Simulation summary

r²SCAN+rVV10//rev-vdW-DF2 gives MoBr<sub>4</sub>(ads) → MoBr<sub>3</sub>(ads) + Br(ads) on Mo<sub>3</sub>Si(110) (Si termination, I precoverage 5.9 nm⁻²) (1.35 nm² cell) (remark: the same calculation in rev-vdW-DF2 missed its lab check on clean surfaces' barriers; any barrier to entering the layer is left out) an E<sub>TS</sub> − E(gas-phase reactant) of 0.14 eV.
r²SCAN+rVV10 predicts that a neutral N atom on Si's site in clean P-terminated Si(001)-(2×1) (2.36 nm² cell) (remark: includes a rearrangement of the surface) has a mean N–host bond distance at a third-layer site beneath a dimer row of 1.94 Å, a mean bond length of N to its host neighbors in the fourth layer, inter-row site of 1.84 Å, an average N bond length to host neighbours, layer 4 (under a dimer row) of 1.98 Å and a mean N-host bond distance (N in the 6th atomic layer) of 1.84 Å.